reaction Ru(CH3)(Cp)* → Ru(CH3)* + (Cp)* on Ru(0001) | rev-vdW-DF2 (remark: DFT didn't follow the whole path) | Ru-C distance in the transition state (breaking bond): 3.33 Å | magnitude of the transition state's imaginary frequency (rigid slab): 87 cm-1 | net Bader charge on the adsorbate in the transition state: -0.43 e | zero-point correction to the forward barrier: 0.02 eV